Crystal & System & Functional & Remark & Result \\
\hline
BuPO3H2 adsorbed on Ru(0001), with a quarter layer of O in hcp hollows (2×2) & molecular adsorption, coverage 0.57 nm⁻² & r2SCAN+rVV10 & not checked against measurements & adsorption energy (negative if bound) -2.27 eV \\
SiH2Cl2 adsorbed on the clean C54 TiSi2(001) surface & molecular adsorption, coverage 0.64 nm⁻² & rev-vdW-DF2 & not checked against measurements; may include a relaxation of the slab itself; the thin slab distorts; the surface is metastable, as it has a lower form; at best metastable, as a reacted form is lower in r2SCAN+rVV10 & adsorption energy (negative if bound) -1.30 eV \\
trimethyl(pyrrolidino)silane adsorbed on α-cristobalite SiO2(101) with 2.4 OSiMe3 and 2.4 OH per nm² & molecular adsorption, coverage 0.61 nm⁻² & rev-vdW-DF2//r2SCAN+rVV10 & not checked against measurements; distant slab atoms move, so it may depend on the cell's size; one of several forms of this termination & adsorption energy (negative if bound) -0.57 eV \\
AlI3 on Al/Ir-terminated IrAl(110) with 7.8 preadsorbed Cl atoms/nm² & slab cell with a surface area of 1.02 nm² & rev-vdW-DF2 & this method missed its lab check on clean surfaces; the layer rearranges into a higher form than its reference, and a lower one may exist & adsorption energy (negative if bound) -0.72 eV \\
Cl(ads) on bare TiC(100), atomic adsorption & coverage of 0.82 nm⁻² & vdW-DF2 & the same calculation in r2SCAN+rVV10 missed its lab check & adsorption energy (negative if bound) -2.64 eV; adsorption energy (against half a free Cl2 molecule) -1.50 eV \\
NF3 on β-Si3N4(0001) (6.0 F/nm², 6.0 NH/nm²) & molecular adsorption, coverage 0.67 nm⁻² & rev-vdW-DF2//r2SCAN+rVV10 & not checked against measurements & adsorption energy (negative if bound) -0.18 eV \\
In(acac)3 adsorbed on amorphous InGaZnO4 with 6.9 OH per nm² & coverage 0.43 per nm², intact & rev-vdW-DF2//r2SCAN+rVV10 & not checked against measurements; partly dissociated, with a bond stretched by over 18%; one small patch, and a learned potential made the glass; the surface is metastable, as it has a lower form; a bond of the surface opens & adsorption energy (negative if bound) -1.68 eV \\
HfI4 adsorbed on hydroxylated monoclinic HfO2(-111), with 2.3 terminal OH and 2.3 bridging OH per nm² & coverage 0.76 per nm², intact & r2SCAN+rVV10 & not checked against measurements; at best metastable, as a reacted form is lower in r2SCAN+rVV10; a bond of the surface opens & adsorption energy (negative if bound) -2.92 eV \\
H2S adsorbed on Si(100)-(2×1), with one Br on each dimer atom & coverage 0.85 per nm², intact & CCSD(T)-corrected RPA+rSE//r2SCAN+rVV10 & not checked against measurements & adsorption energy (negative if bound) -0.20 eV \\
Mo(N(CH3)2)4 adsorbed on Mo(110) precovered with 11.4 Si per nm² & slab cell with a surface area of 1.75 nm² & optB88-vdW//rev-vdW-DF2 & the same calculation in rev-vdW-DF2 missed its lab check on clean surfaces; includes a transfer of charge that depends on the cell, and is probably overstated & adsorption energy (negative if bound) -1.65 eV \\
substrate-free MoS2 monolayer with sulfur vacancies on 1/16 of its top-face S sites and adsorbed OH & molecular adsorption, coverage 0.72 nm⁻² & RPBE-D3//r2SCAN+rVV10 & not checked against measurements & adsorption energy (negative if bound) -3.37 eV \\
Mo(CO)6 adsorbed on hydroxylated rutile SnO2(110), with 4.7 terminal OH and 4.7 bridging OH per nm² & coverage 0.78 per nm², intact & rev-vdW-DF2//r2SCAN+rVV10 & not checked against measurements; depends on the slab's thickness & adsorption energy (negative if bound) -0.33 eV \\
Ti(NMe2)4 adsorbed on AlN(0001), with NH2 on three in four of the top Al atoms and NH3 on the rest & coverage 1.00 per nm², intact & HSE06-D3//r2SCAN+rVV10 & not checked against measurements; the slab has an unscreened polarization field & adsorption energy (negative if bound) -0.76 eV \\
N2 on Co/Si-terminated CoSi(100) with 9.4 preadsorbed SiCl per nm² & slab cell with a surface area of 1.17 nm² & RPBE//rev-vdW-DF2 & the same calculation in rev-vdW-DF2 missed its lab check on clean surfaces & adsorption energy (negative if bound) 0.03 eV \\
(3-aminopropyl)triethoxysilane adsorbed on hydroxylated α-Al2O3(0001), with 15.3 bridging OH per nm² & molecular adsorption, coverage 0.73 nm⁻² & rev-vdW-DF2//r2SCAN+rVV10 & not checked against measurements & adsorption energy (negative if bound) -1.30 eV \\
Si0.5Ge0.5(100)-(2×1) with Cl-capped dimers (one Cl per dimer atom) and adsorbed HBr & molecular adsorption, coverage 0.82 nm⁻² & rev-vdW-DF2//r2SCAN+rVV10 & not checked against measurements; one random arrangement of the alloy & adsorption energy (negative if bound) -0.14 eV \\
AlMe2Cl adsorbed on bare β-Mo2N(001) & coverage 0.69 per nm², intact & rev-vdW-DF2 & the same calculation in r2SCAN+rVV10 missed its lab check; counts from the monomer, though the vapour can be largely dimers; the surface is metastable, as it has a lower form & adsorption energy (negative if bound) -2.41 eV \\
HBr on Co(0001) with every fcc hollow filled by H & molecular adsorption, coverage 1.19 nm⁻² & rev-vdW-DF2 & not checked against measurements & adsorption energy (negative if bound) -0.17 eV \\
adsorbed H2S on hydroxylated anatase-TiO2(001), 4.7 terminal OH/nm² & molecular adsorption, coverage 0.78 nm⁻² & ωB97M-V//r2SCAN+rVV10 & not checked against measurements; the real surface's reconstruction is left out & adsorption energy (negative if bound) -0.38 eV \\
HN(CH3)2 on N/Ti-terminated TiN(100) & - & optB88-vdW//rev-vdW-DF2 & the same calculation in rev-vdW-DF2 missed its lab check & adsorption energy (negative if bound) -1.12 eV; formation energy (against CH4(g), NH3(g) and H2(g)) 0.76 eV \\
InCp adsorbed on bare Cu(111) & molecular adsorption, coverage 1.14 nm⁻² & vdW-DF2 & the same calculation in r2SCAN+rVV10 missed its lab check & adsorption energy (negative if bound) -0.52 eV \\
SiClI3 adsorbed on Si-terminated TiSi(210) (axes b < c < a) & - & rev-vdW-DF2 & this method missed its lab check; an adsorbate has partly split; some starts fell apart, so it may be short-lived & adsorption energy (negative if bound) -2.34 eV; formation energy (against HCl(g), SiH4(g), HI(g) and H2(g)) -5.09 eV \\
HCHO on Ir(111) with 3.9 preadsorbed CH per nm² & slab cell with a surface area of 1.03 nm² & r2SCAN+rVV10//rev-vdW-DF2 & the same calculation in rev-vdW-DF2 missed its lab check on clean surfaces & adsorption energy (negative if bound) -1.08 eV \\
H2O adsorbed on Si-terminated hexagonal MoSi2(10-11) & - & optB88-vdW//rev-vdW-DF2 & the same calculation in rev-vdW-DF2 missed its lab check & adsorption energy (negative if bound) -0.38 eV \\